Simulation summary

DFT (r2SCAN) predicts that a (100)-oriented Sn2Au2Sr surface in P4/nmm (7.0 Å thick film) has an avg. NN distance rNN of 2.884 Å, a film thickness measured between the outermost atomic centers of 5.291 Å and a shortest interatomic distance of 2.705 Å.
DFT (PBEsol) predicts that a (11-20)-oriented Zr2BTe surface in P6_3/mmc (7.2 Å thick film) has an avg. NN distance rNN of 2.429 Å, a film thickness measured between the outermost atomic centers of 6.132 Å and a shortest interatomic distance of 2.278 Å.
DFT (r2SCAN) predicts that the (110) surface of Ga7Al3 in C2/m (11.5 Å film) has an avg. NN distance rNN of 2.699 Å, a film thickness measured between the outermost atomic centers of 10.49 Å and a shortest interatomic distance of 2.652 Å.
r²SCAN+D3(BJ) gives an atomically thin sheet of Pt2TiTa2Se10 in Cm (1L nanosheet) an avg. NN distance rNN of 2.525 Å, a thickness t measured between outermost atomic centres of 3.386 Å, an a of 3.586 Å and a b lattice parameter of 15.57 Å.
hybrid DFT (HSE06) gives a (100)-oriented ordered AgAlS0.5Se1.5 surface in C2 (10.8 Å thick film) an avg. NN distance rNN of 2.356 Å, a film thickness measured between the outermost atomic centers of 11.30 Å and a shortest interatomic distance of 2.238 Å.
DFT (r2SCAN) gives the (100) surface of TaVGe in P4/nmm (5.4 Å film) an avg. NN distance rNN of 2.552 Å, a film thickness measured between the outermost atomic centers of 3.877 Å and a shortest interatomic distance of 2.456 Å.
HSE06+D3 predicts that an atomically thin sheet of Sn2HfSe6 in P-31m (3-layer slab) has an avg. NN distance rNN of 2.691 Å, a thickness t measured between outermost atomic centres of 15.94 Å and a mean interlayer d-spacing of 6.405 Å.
hybrid DFT (HSE06) predicts that a (100)-oriented ordered Hg0.4Zn0.6S0.8Se0.2 surface in I-4m2 (5.9 Å thick film) has an avg. NN distance rNN of 2.372 Å, a film thickness measured between the outermost atomic centers of 4.365 Å and a shortest interatomic distance of 2.298 Å.
DFT (r2SCAN) predicts that a (010)-oriented AgCaGe2 surface in P2_1/m (4.2 Å thick film) has an avg. NN distance rNN of 2.628 Å, a film thickness measured between the outermost atomic centers of 2.360 Å and a shortest interatomic distance of 2.426 Å.
hybrid DFT (HSE06) gives a (001)-oriented TiAl2PbO6 surface in C2/c (5.5 Å thick film) an avg. NN distance rNN of 1.837 Å, a film thickness measured between the outermost atomic centers of 4.114 Å and a shortest interatomic distance of 1.727 Å.
DFT (PBEsol) gives a (10-10) thin film of Bi2La3Se (film thickness ~12 Å, plane indexed on the ordered lattice, Mo replacing the outermost Bi atoms) an avg. NN distance rNN of 2.932 Å, a thickness t measured between outermost atomic centres of 9.691 Å and a first-neighbor distance from a substitutional site to the film's host atoms of 2.483 Å.
DFT (r2SCAN) gives a (110)-oriented Al4Ru5Cr surface in P4/mmm (6.3 Å thick film) (remark: doubtful) an avg. NN distance rNN of 2.539 Å, a film thickness measured between the outermost atomic centers of 4.249 Å and a shortest interatomic distance of 2.495 Å.